Computed values

When Ir1 Mn1 O6 (C2) is calculated with r2SCAN+rVV10, the calculated single-layer band gap including spin-orbit interaction is 0.21 eV.